Calculations on CuH4WNTe4 in I-4, tetragonal with LDA yield a theoretical min. direct gap of 0.880 eV.

Calculations on C7H3IN4 in P2_1, monoclinic (at 1.5 GPa) with r2SCAN+D4 yield a theoretical min. direct gap of 2.787 eV.